Simulation summary

Calculations on Ga2Al2Te3O3 in Cm with rVV10 yield a theoretical density of 4.878 g/cc, a ⟨dNN⟩ of 2.194 angstrom, a lattice parameter along the a axis of 21.64 angstrom, a cell length b of 2.987 angstrom, a length of lattice vector c of 6.839 angstrom and a conventional unit cell angle β of 105.9 °.